First-principles data

PBEsol + Landauer transport gives the L12 Al3Sc(111) / 2 atomic planes of rock-salt TiN(001) / L12 Al3Sc(111) junction (listed from the bottom up, matched at 3:10:3 surface cells, strained by up to 2.3%, close-packed rows parallel, the two leads aligned) (remark: the same calculation in r2SCAN missed its lab check on sharp joins of pure metals; an idealized interface) a RA of 3.41 fΩ m², a R̄ of 65.0 % and a Landauer–Büttiker conductance per unit area of 0.1906 ×10¹⁵ S/m².